At the DFT-HSE06 level, SiSe (space group Fm-3m) shows a calculated band gap E_g of 0.00 eV.